Simulation summary

Q: What does TM give for the (110) facet of La-Hf-Rh compound LaHfRh2 [P4/mmm] (4.6-Å-thick slab)?
A: The work function φ is 3.31 eV.

Task: estimate the BEEF-vdW result for a film with its surfaces parallel to the (110) planes of W-Cu-Al compound WCu4Al3 (thickness of about 8 Å, with substitution of the outermost Al by Ta).
Answer: work function φ 4.41 eV

Q: What does HSE give for the (11-20) facet of La-Sc compound La2Sc3 [R-3m] (5.1-Å-thick slab)?
A: The work function φ is 2.92 eV.

Task: estimate the HISS result for the (001) facet of Ni-Au compound NiAu2 [C2/m] (13.4-Å-thick slab) (remark: doubtful).
Answer: work function φ 4.73 eV